Calculated properties

Compound & Space group & Case & Functional & Remark & Electron band mass [m_0] \\
\hline
In5P3Sb2 & C2 & - & DFT (r2SCAN) & - & 0.04 \\
Mg4Zn4Te3Se5 & P1 & - & DFT (PBEsol) & - & 0.13 \\
TaTe4Cl & C2/c & - & rMGGAC & doubtful & 0.68 \\
InGaAl4As6 & Cm & - & DFT (PBEsol) & - & 0.08 \\
BiInS3 & Pnma & - & r2SCAN+SOC & - & 0.57 \\
SnSe & P21/m & sheet, 4 layers & DFT (PBEsol) & doubtful: the cells may differ in a second way, such as a distortion that only some of them made, so their differences needn't come from the stated change & 0.14 \\
KSrBr3 & Cmcm & - & HISS+SOC & - & 0.36 \\
Rb2Cd2SSe2 & C2/m & - & r2SCAN+D3(BJ)-ATM & - & 0.24 \\
YTaO4 & Pmn21 & - & DFT (PBEsol) & - & 2.83 \\
Ga4AlIn3As6Sb2 & Cm & - & DFT (r2SCAN) & doubtful: the gap is so narrow that the bands may be inverted & 0.03 \\
Be2In4SiGeN8 & Amm2 & - & r2SCAN+D3(BJ) & - & 0.19 \\
SnGe4S2Te3 & R3m & - & SOGGA & - & 0.34 \\
ZrSHBr & R3m & - & rVV10 & - & 0.87 \\
Hf5S8Se2 & C2/m & - & HISS & doubtful & 0.60 \\
MgV2Cl6 & C2/m & isolated sheet, N = 2 layers & DFT (r2SCAN) & not the ground state; doubtful & 1.66 \\
Ge2Bi2Se5 & P-3m1 & - & MS0 & - & 0.16 \\
Cu2MoSe4 & I-42m & isolated sheet, N = 3 layers & rVV10 & - & 0.87 \\
NaMg2InSe4 & I-42m & - & PBEsol+D3 & - & 0.20 \\
BaAgBiSe3 & P21/m & - & DFT (r2SCAN) & - & 0.31 \\
Ga3SeS2 & Cm & isolated sheet, N = 2 layers & rVV10 & - & 0.17 \\
Ca3SnPb2Hg3O6Cl6 & Cm & - & WC & - & 0.64 \\
Bi2S2Te & R-3m & - & OFR2 & - & 0.19 \\
AgCd2GaSe4 & I-42m & - & r2SCAN+rVV10 & - & 0.09 \\
CrGe2F6 & P-1 & - & hybrid DFT (HSE06) & - & 0.80 \\